* Ag4 Ca3 Mg7 [C2/m, no. 12], Pb replacing Mg (site 4 of 4), 1/21 substitution: r²SCAN energy of substitution -0.39 eV
* silver zinc phosphate [I-4, no. 82], Si replacing P, 1/5 substitution: PBEsol energy of substitution 0.49 eV
* Hf4Zr3C2N5 [Cm], B substituting for C (next to 3 Hf and 3 Zr), 1 in 6: HSE06 (remark: doubtful: it includes the strain energy of another functional's geometry) energy of substitution 1.03 eV
* Mg3 O4 Zn1 [C2/c, no. 15], Na replacing Mg (site 2 of 2), 1/12 substitution: PET-OMat-S (machine-learned potential) energy of substitution 3.45 eV
* Al1 Y2 Zn1 [Amm2, no. 38], Sn replacing Zn, 1/6 substitution: r²SCAN energy of substitution -0.99 eV
* L12-ordered Au3Cu, Cd replacing Cu, 1/8 substitution: r²SCAN+rVV10 energy of substitution -0.47 eV
* Ge3 Hf5 [P63/mcm, no. 193], Be replacing Ge, 1/12 substitution: HSE06 (remark: doubtful) energy of substitution 1.62 eV
* In4 N1 P3 [Pmm2, no. 25], S replacing N, 1/4 substitution: r²SCAN+D3(BJ)-ATM energy of substitution -1.73 eV
* Pd3Ag5 [Cmmm], In substituting for Ag (site 2 of 3), 1 in 20: HSE06 energy of substitution -1.47 eV
* Hf4NbC2N3 [Cm], H substituting for C (site 1 of 2), 1 in 6: HSE06 energy of substitution 1.68 eV
* In1 Ti2 [I4/mmm, no. 139], Ag replacing In, 1/9 substitution: PBEsol energy of substitution 0.59 eV
* Pd2 Ta1 [Immm, no. 71], Pb replacing Pd, 1/18 substitution: HSE06 energy of substitution 1.58 eV